MoRu9 (space group P-6m2), -1.5% biaxial strain in the (0001) plane, other dimensions held
functional: DFT-PBE
average DOS within approximately ±0.2 eV of the Fermi level: 0.831 states/eV per atom

HfTi2N3 (space group Immm), -2.4% uniaxial strain along [100]
functional: DFT-PBE
average DOS within approximately ±0.2 eV of the Fermi level: 0.413 states/eV per atom
strain energy: 7.957 meV atom⁻¹
σ (uniaxial, tension positive): -10.18 GPa

Ti4InAlO2 (space group P-6m2), +1.6% biaxial strain in the (10-10) plane, other dimensions held
functional: DFT-PBE
average DOS within approximately ±0.2 eV of the Fermi level: 0.687 states/eV per atom
strain energy: 7.242 meV atom⁻¹
⟨σ_∥⟩ (tension positive): 5.232 GPa

Nb2Se3 (space group P21/m)
functional: GFN1-xTB (tight binding)
average DOS within approximately ±0.2 eV of the Fermi level: 0.939 states/eV per atom

MoRu2Ir2Al4 (space group P3m1), -1.5% uniaxial strain along [0001]
functional: DFT (LDA)
average DOS within approximately ±0.2 eV of the Fermi level: 0.778 states/eV per atom
strain energy: 0.990 meV atom⁻¹
σ (uniaxial, tension positive): -1.070 GPa

AgTiCo6C2 (space group P4/mmm), on the lattice of MgTiCo6C2
functional: DFT-PBE
average DOS within approximately ±0.2 eV of the Fermi level: 0.759 states/eV per atom
spin polarization near E_F: -53.87 %
largest local magnetic moment (spin contribution): 0.903 μ_B

Au2AgSn2 (space group P3m1), on the lattice of Pd2AgSn2
functional: RPBE
average DOS within approximately ±0.2 eV of the Fermi level: 0.392 states/eV per atom

zirconium nitride (space group P63/mmc), -0.8% biaxial strain in the (0001) plane
functional: DFT-r2SCAN
average DOS within approximately ±0.2 eV of the Fermi level: 0.271 states/eV per atom
strain energy: 3.207 meV atom⁻¹
⟨σ_∥⟩ (tension positive): -4.961 GPa